Calculated properties

amorphous-phase InGaZnO4, reaction In-O + H2 → In-H + H-O of one molecule with one In-O bond, at one 2.2 Å bond picked for a low transition state, with the attacked In bonded to 5 O, and the leaving O to 2 Zn and 2 In at angles of 103°, 104° and 105° to the bond, with the molecule beside it, before it reacts
functional: r2SCAN+rVV10
remark: a learned potential made the glass; other bonds change too
distance from the attacked In to the leaving O: 3.77 Å
distance from the attacked In to the molecule's attacking H: 2.22 Å
distance from the molecule's attacking H to the transferred H: 0.76 Å
distance from the leaving O to the transferred H: 1.94 Å

bare rutile GeO2(110), ordered monolayer of the sulfonic acid C10H5F17O3S (R-SO3H → RSO3* + H*, R = 1H,1H,2H,2H-perfluorodecyl, H* on a surface anion), 2.24 molecules per nm², 2 per cell
functional: rev-vdW-DF2
remark: not checked against measurements; sensitive to the slab's thickness
reaction energy per molecule (from the uncoated surface and the gas, negative if favourable): -3.00 eV
reaction energy per area (from the uncoated surface and the gas, negative if favourable): -6.7 eV/nm²

amorphous-phase TeO2, reaction Te-O + HF → Te-F + H-O of one molecule with one Te-O bond, attack on the Te of an TeO4 unit at one 1.89 Å bond chosen for a low saddle point, leaving O shared by 2 Te with a bridging angle of 107°
functional: r2SCAN+rVV10
remark: a learned potential made the glass; the highest of 3 saddles; rough, as the saddle's unstable mode wasn't resolved
zero-point correction to the transition-state energy (relative to the free gas and the empty glass): 0.00 eV

inward F diffusion at Ir(111), 1.7 F/nm², surface → subsurface (2.15–4.3 Å), most stable sites
functional: r2SCAN+rVV10 + harmonic transition-state theory on rescaled rev-vdW-DF2 geometries and vibrations
remark: not checked against measurements; the saddle leads to a state with a displaced host atom
log10 of the rate constant in s⁻¹ (200 °C): -61.0
log10 of the rate constant in s⁻¹ (300 °C): -48.2
log10 of the rate constant in s⁻¹ (400 °C): -39.3

amorphous-phase Y2O3, reaction Y-O + NH3 → Y-NH2 + H-O of one molecule with one Y-O bond, one typical site: 2.44 Å bond, attacked Y with 6 O neighbors, leaving O with 4 Y neighbors, angles to the bond 100°, 106° and 142°
functional: r2SCAN on r2SCAN+rVV10 geometries
remark: barely checked against measurements; a learned potential made the glass; other bonds change too; probably about 0.2 eV too low, to judge by coupled cluster on molecules; the search is unsure in glasses with a metal; the attacked bond doesn't fully break; counted from a lower form of the glass
transition-state energy (relative to the free gas and the empty glass): 1.74 eV

Ti5Si3 (P63/mcm), C trapped at a vacancy of Ti, the lowest of the inequivalent Ti sites, C next to 5 Ti, including the vacancy's formation, C taken from CH4 with release of H2, removed Ti referred to the pure element
functional: r2SCAN+rVV10 on rescaled r2SCAN geometries
remark: not checked against measurements; a site further from the vacancy may bind it more
solution energy (without zero-point energy): 3.66 eV
solution energy (with zero-point energy from r2SCAN): 3.08 eV

6-atom niobium cluster on the (100) surface of copper, adsorption only, no surface reaction
functional: r2SCAN+rVV10
remark: this method missed its lab check
energy of the heaped or upright form less the flat-lying form: 1.14 eV

single C atom adsorbed on W(211)
functional: PBEsol
distance to the nearest W atom (at its lowest site): 2.11 Å
height above the clean surface's outermost atom (at its lowest site): 0.43 Å
Bader charge (at its lowest site): -1.26 e
magnitude of its Hirshfeld spin moment (at its lowest site): 0.00 μB

pseudomorphic Si0.5Ge0.5 on Si(001), Ge atom (bonded to 1 Si at 2.41 Å and 2 Ge at 2.46 to 2.52 Å; 2.1 Å from the defect's centre; 6.2 Å into the Si0.5Ge0.5 from the interface) at a Si vacancy (charge -1; spin moment 1 μB; 4.9 Å into the Si0.5Ge0.5 from the interface) in a stack
functional: PBEsol ΔSCF on HSE06 geometries
remark: atoms' shifts narrowly missed their lab check; one small model of the interface
initial-state part of the Ge 2p shift (relative to the same atom without the defect): -0.47 eV
final-state (screening) part of the Ge 2p shift (relative to the same atom without the defect): -0.19 eV

diamond-cubic Ge (Fd-3m), vacancy of Ge next to interstitial H, at the measured lattice, charge 0, spin 1/2, about Cs symmetry, nucleus: Ge with 4 Ge at 2.45 to 2.47 Å, 4.17 Å from the atom with the most spin, mean of 2 alike
functional: HSE06
remark: probably depends on the cell's size; sensitive to the k-mesh; rough, as it's sensitive to the k-mesh; the isotropic part lacks core polarization
isotropic ⁷³Ge hyperfine coupling a: -6.89 MHz
axial ⁷³Ge hyperfine coupling b (A∥ = a + 2b): -2.51 MHz

amorphous In-Ga-Zn oxide (In:Ga:Zn = 3:1:2), O atom (neighbours Zn at 2.04 Å (which has 4 O), In at 2.07 Å (6 O), In at 2.24 Å (5 O), In at 2.29 Å (5 O); 2.71 Å from the defect) at an O vacancy (charge 0; the missing O was bonded to 3 In; nearest metals In at 1.3 Å, In at 1.9 Å, In at 2.6 Å, In at 3.6 Å and Zn at 3.8 Å), 1 eV broadening, energy scale calibrated to ZnO's measured peak
functional: r2SCAN with half a core hole
remark: such values missed their lab check; a learned potential made the glass
onset of the O K-edge absorption (where the cross-section reaches 0.25 Mb): 530.72 eV
centroid of the O K-edge absorption (over 528 to 548 eV): 538.49 eV
peak energy of the O K-edge absorption (1st of 3 peaks): 533.5 eV
peak energy of the O K-edge absorption (2nd of 3 peaks): 539.0 eV
peak energy of the O K-edge absorption (3rd of 3 peaks): 546.0 eV

reaction Co(CO)(NO)* → Co(NO)* + CO* on Al/Co-terminated CoAl(110) precovered with 11.0 O per nm², surface cell area 0.91 nm²
functional: r2SCAN+rVV10//rev-vdW-DF2
remark: the same calculation in rev-vdW-DF2 missed its lab check on clean surfaces' barriers; the surface itself rearranges; the energy of spin polarization is rev-vdW-DF2's; the program warned about an electronic state; the slab's lower magnetic state isn't used
activation barrier from the adsorbed reactant: 0.79 eV

otherwise pristine GaAs(001)-(2×4)β2, reaction In(CH3)2* → InCH3* + CH3* (decomposition of an adsorbed fragment; the group's CH3 moves to a surface As atom that is bonded to its site, and its In atom bonds to a surface As atom that is two bonds from its site) at a threefold atom at the trench's edge and the dimer atom that it bears (Ga-CH3 and As-In(CH3)2), 2.55 nm² surface cell
functional: r2SCAN+rVV10
remark: this method missed its lab check on barriers; other bonds change too; the saddle covers only part of the step; the surface rearranged as it relaxed
activation barrier: 2.26 eV

H transfer from adsorbed Si3H8 to the surface, leaving adsorbed SiH3SiH2SiH2, on Si-terminated C54-TiSi2(111) already bearing 4.4 CH3CH(CH3)O per square nanometer, surface cell area 1.36 nm²
functional: harmonic transition-state theory on rev-vdW-DF2
remark: this method missed its lab check on clean surfaces' barriers; the layer has a lower arrangement that the search missed; the saddle has no imaginary mode on a rigid slab; the surface itself rearranges; counts from the reactant's rearranged layer; the top may be too high, as its layer is in a higher form than the reactant's; the search may have missed a lower arrangement of the layer; the barrier may be too low, as DFT didn't follow the whole path
log10 of the reaction probability per collision from the gas (300 °C, if the layer doesn't block it): -21.3

ferroelectric orthorhombic HfO2, O-O pair (O_i–O_i), charge -1, spin 1/2, about C1 symmetry, nucleus: Hf with 9 O at 2.03 to 2.85 Å, 2.08 Å from the atom with the most spin
functional: DD-PBE0 on HSE06 geometries
remark: this charge is never the stable one; the electron may be partly the host's own; the isotropic part lacks core polarization
isotropic ¹⁷⁷Hf hyperfine coupling a: -24.5 MHz
axial ¹⁷⁷Hf hyperfine coupling b (A∥ = a + 2b): 0.88 MHz

low-cristobalite SiO2(101) (single-silanol coverage: 4.9 nm⁻²), band of the O-H stretch of OH bonded to Hf and Si (one mode per cell) at the reacting site after the step O-H* + HfCp(NMe2)3 → O-Hf(NMe2)3* + CpH, cell area 1.6 nm²
functional: PBEsol
remark: not checked against measurements; the product may have lower forms
infrared intensity (per cell, field normal to the surface): 12 km/mol

amorphous In-Ga-Zn oxide (In:Ga:Zn = 1:2:1), nearest metal to an H on metal at an O vacancy holding one H (charge -1; with two electrons trapped on metals)
functional: LAK ΔSCF on r2SCAN geometries
remark: not checked against measurements; a learned potential made the glass; some sites may ionize in a larger cell; some sites aren't minima in HSE06; some sites include a lasting rearrangement of the glass; most sites are probably less stable than at charge +1
scatter (1σ) of the core-level Ga 2p binding-energy shift (over 15 sites where that is Ga): 0.27 eV

In on free-standing pristine 1L h-BN under +4% biaxial strain (tensile), at the saddle point for penetration through the sheet
functional: r2SCAN+rVV10
distance from the sheet's mid-plane: 0.66 Å
Bader charge of In: 1.12 e
Hirshfeld moment of In: 0.12 μB
net spin moment: 1 μB
shortest In-N distance: 2.09 Å
shortest In-B distance: 2.13 Å

amorphous In-Ga-Zn-O (In:Ga:Zn = 1:4:1), In atom (bonded to 5 O; to 6 O without the defect; 2.60 Å from the defect) at an O vacancy (charge +2; the missing O was bonded to 1 In, 1 Ga and 1 Zn; nearest metals Ga at 2.4 Å, Zn at 2.6 Å, In at 2.6 Å, Ga at 2.8 Å and Ga at 2.9 Å)
functional: r2SCAN
remark: such values missed their lab check, which had only other elements; a learned potential made the glass; the sign means little, as η is near 1
quadrupole coupling C_Q of ¹¹⁵In: -193 MHz
field-gradient asymmetry η: 0.93

reaction Co(acac)2* → Co(CH3C(O)CHC(CH2)O)(acac)* + H* on Co/Si-terminated CoSi(100) precovered with 6.4 Cl per nm², 1.56 nm² cell, acac: acetylacetonate
functional: RPBE//rev-vdW-DF2
remark: the reactant is unbound in this method, so this means little
activation barrier from the adsorbed reactant: 2.69 eV

Ni at the Σ13 (31-40)[0001] STGB in hcp Ru, solute coverage of one atom per 0.83 nm²
functional: r2SCAN
remark: not checked against measurements; the host has moments that may be an artifact
free-surface segregation energy from a substitutional site in bulk Ru (negative if bound) (solute at its most stable site on either fracture surface): -0.93 eV

amorphous In-Ga-Zn-O (In:Ga:Zn = 2:3:1), In atom (neighbours O at 2.09, 2.09, 2.10, 2.12 and 2.27 Å; nearest metal Zn at 3.25 Å; 4.39 Å from the defect) at an O vacancy holding one H (charge 0; as H on metal; the missing O was bonded to 1 In, 2 Ga and 1 Zn; nearest metals Ga at 1.9 Å, Zn at 2.1 Å, Ga at 2.5 Å, In at 2.7 Å and Ga at 3.3 Å)
functional: r2SCAN
remark: a learned potential made the glass; it may ionize in a larger cell; this form is never the stable one in HSE06
net s spin on the atom (in its PAW sphere): 0.012 electrons
net p spin on the atom (in its PAW sphere): 0.003 electrons
net d spin on the atom (in its PAW sphere): 0.000 electrons

one Hf atom on substrate-free monolayer 1H-MoSe2 with a Mo-centred vacancy complex that includes all six Se neighbours, three from each face, adsorption minimum, periodically repeated 74-atom sheet
functional: HSE06+rVV10 on r2SCAN+rVV10 geometries
highest filled level relative to the vacuum (on the atom's side): -5.63 eV
lowest empty level relative to the vacuum (on the atom's side): -5.24 eV

Ir interstitial in a-Si2N2O, q = +2, average of the lowest-energy sites of the cells
functional: r2SCAN
remark: a learned potential made the glass; the guest binds to a flaw of the glass in some cells
Bader charge of Ir: 0.40 e
net spin moment: 1 μB

amorphous In-Ga-Zn-O (In:Ga:Zn = 1:3:6), O atom (bonded to 1 Ga and 3 Zn; 3.09 Å from the defect) at an O vacancy (charge 0; the missing O was bonded to 1 Ga and 3 Zn; nearest metals Zn at 1.5 Å, Ga at 2.2 Å, Zn at 2.4 Å, Zn at 2.6 Å and Ga at 3.1 Å)
functional: r2SCAN
remark: such values missed their lab check; a learned potential made the glass; it may ionize in a larger cell
quadrupole coupling C_Q of ¹⁷O: 3.95 MHz
field-gradient asymmetry η: 0.51

gas-phase ligand exchange between Mo(CH3)3Cl2 and Al(CH3)3 to form Mo(CH3)4Cl and Al(CH3)2Cl
functional: PW6B95-D3(BJ)//ωB97X-D3(BJ)
remark: not checked against measurements
reaction enthalpy at 298 K: -23.9 kJ/mol

gaseous NiH(iPr-amd), name: (N,N'-diisopropylacetamidinato)hydridonickel
functional: G0W0@ωB97X-D3(BJ)//ωB97X-D3(BJ)
remark: not checked against measurements
binding energy of occupied level 43 (counted from the highest, with levels of like energy grouped): 18.8 eV
binding energy of occupied level 44 (counted from the highest, with levels of like energy grouped): 20.2 eV
binding energy of occupied level 45 (counted from the highest, with levels of like energy grouped): 22.3 eV
binding energy of occupied level 46 (counted from the highest, with levels of like energy grouped): 23.5 eV
binding energy of occupied level 47 (counted from the highest, with levels of like energy grouped): 23.6 eV
binding energy of occupied level 48 (counted from the highest, with levels of like energy grouped): 25.0 eV

the aqueous equilibrium [Ce(H2O)9]⁴⁺ + C5H7O2⁻ ⇌ [Ce(C5H7O2)(H2O)6]³⁺ + 3 H2O, ligand, in any protonation state: acetylacetonate
functional: LC-ωPBE-D3(BJ)/SMD//B3LYP-D4 with no outer waters
remark: the same calculation in ωB97M-V/SMD missed its lab check; the method's mean absolute error on like measurements is 10.4 log units
log10 of the binding constant at 25 °C: 30.1

zinc-blende ZnSe (F-43m, No. 216), Sn incorporated on the Zn sublattice, total magnetic moment 1 μB for q = +1 and 0 μB for q = 0
functional: HSE06
remark: such values missed their lab check
relaxation energy (charge +1, from the geometry of charge 0): 0.40 eV
Huang Rhys factor (charge +1, from the geometry of charge 0): 21
effective phonon energy (charge +1, along the +1/0 configuration coordinate): 18 meV
relaxation energy (charge 0, from the geometry of charge +1): 0.43 eV
Huang Rhys factor (charge 0, from the geometry of charge +1): 22
effective phonon energy (charge 0, along the +1/0 configuration coordinate): 18 meV

the reaction C2H5* → CH3CH* + H* on Al/Cu-terminated θ-CuAl2(101)
functional: harmonic transition-state theory on rev-vdW-DF2
remark: this method missed its lab check on barriers
log10 of the forward rate constant in s⁻¹ (200 °C): 0.5
log10 of the forward rate constant in s⁻¹ (300 °C): 2.6
log10 of the forward rate constant in s⁻¹ (400 °C): 4.1
log10 of the backward rate constant in s⁻¹ (300 °C, per site at unit coverages): 6.9

free-standing fluorite (Fm-3m) CeO2(111) slab with 6 cation layers, 1×2 lateral cell (102 Å²), no adsorbates, 2 substitutional Gd at Ce sites and 1 V_O, dopants in the subsurface cation layer
functional: r2SCAN on r2SCAN+rVV10 geometries
remark: not checked against measurements
solution energy (taking up bixbyite Gd2O3 and giving off fluorite CeO2): 0.134 eV per Gd
change on doping in the vacuum-level step (face near the dopants minus far face): -0.43 eV

amorphous Ga2O3, O atom (of a hydroxyl; neighbours Ga at 1.89 Å (which has 5 O), Ga at 1.99 Å (4 O); H at 0.987 Å; 0.99 Å from the defect) at interstitial H (charge -1; as a hydroxyl; nearest metals Ga at 2.4 Å, Ga at 2.5 Å, Ga at 2.7 Å, Ga at 2.7 Å and Ga at 2.8 Å)
functional: r2SCAN ΔSCF
remark: a learned potential made the glass; metals trap two of the electrons; without the cell's charged background, about 0.2 eV higher per unit of positive charge
core-level O 1s binding-energy shift (relative to its element's mean in the defect-free film): 0.53 eV